| compound | space group | case | theory | remark | result | experiment |
|---|---|---|---|---|---|---|
| In2CdS4 | Fd-3m | - | LDA | - | hole effective mass (harmonic mean over directions) 0.919 m_e | hole mass = 0.3 m_e |
| ordered Mg0.5Cd0.5S0.25Se0.75 | P3m1 | - | MACE-MPA-0 (machine-learned potential) | - | lowest zone-centre optic mode frequency (negative when imaginary) 31.17 1/cm | - |
| Nb5Sb | Cmmm | - | PET-MAD-S 1.6 (machine-learned potential) | - | Voigt–Reuss–Hill shear modulus 52.04 GPa; polycrystalline Young's modulus (Hill) 140.1 GPa; Voigt-Reuss-Hill Poisson ratio ν_VRH 0.346; aggregate compressional wave velocity V_P 5.021 km s⁻¹; transverse wave speed c_T in a polycrystalline solid 2.438 km s⁻¹; Debye temperature from elastic wave velocities 308.2 K | - |
| magnesium indium selenide (MgIn2Se4) | I422 | at 4 GPa | r²SCAN | - | volume 24.2 Å3/atom | - |
| palladium diphosphide (PdP2) | Pa-3 | - | GGA-PBEsol | - | incompressibility 162 GPa | - |
| ordered Hf0.5Zr0.5SnS4 | P2/m | +6.75% shear, axes [100] and [010] | PBEsol0 | - | calculated minimum vertical band gap 2.178 eV | - |
| ordered InP0.5As0.5 | P-4m2 | - | PBEsol+D3(BJ) | without LO-TO splitting | highest-frequency Γ mode without LO–TO splitting 311 1/cm | - |
| Hf2CuCo3 | P63/mmc | - | GGA-PBEsol | - | calculated bandgap 0.00 eV | - |